First-principles data

r2SCAN meta-GGA gives the (112) facet of Al1 Ba1 F1 O4 Sr2 in I4/mcm, no. 140 (terminated by half a plane of Ba2Sr2O2, with 2 O beneath, from the bulk band edges) an ionization potential (IP) of 2.88 eV.

r2SCAN meta-GGA predicts that the (100) facet of Co1 La2 Mg1 in C2/m, no. 12 (La-terminated, with La and Co beneath and, on the other side, Mg-terminated, with Mg beneath) has an average surface energy of the two slab faces of 0.77 J m⁻² and a mean direction-averaged surface stress (tensile positive) of 0.2 N/m.